First-principles data

Within r2SCAN, an H atom (neighbours Ga at 1.61 Å (which has 3 O), Zn at 1.74 Å (3 O); nearest O at 2.71 and 2.78 Å) at an O vacancy holding one H (charge -1; as H on metal; the missing O was bonded to 2 Ga and 1 Zn; nearest metals Zn at 1.7 Å, Ga at 1.7 Å, Ga at 2.9 Å, Ga at 3.5 Å and In at 3.8 Å) in amorphous InGaZnO4 of low density (4.75 g/cm³) (remark: such values missed their lab check, which had only other elements; a learned potential made the glass; metals trap two of the electrons, and in HSE06 such forms are almost never as stable as charge +1) is found to have a C_Q (e²qQ/h) of ²H of 0.080 MHz and an electric field gradient asymmetry parameter of 0.24.